First-principles data

r2SCAN+D4 run on (010) Cd₂Hg₃STe₄ surface (#8), film 4.5 angstroms in thickness finished: electron affinity = 3.63 eV